Calculated properties

Calculations on aqueous [In(C4H4O6)(H2O)4]⁺ (octahedral, singlet, ligand bound by 1 alcohol O and 1 carboxyl O, protonated at alcohol O and carboxyl O; ligand, in any protonation state: L-tartrate) with ωB97M-V/SMD//B3LYP-D4 with no outer waters yield a Wiberg bond order from In to the ligand's alcohol O of 0.45, a Wiberg bond order from In to the ligand's carboxyl O of 0.38, a lowest Wiberg bond order from In to water of 0.29 and a highest Wiberg bond order from In to water of 0.32.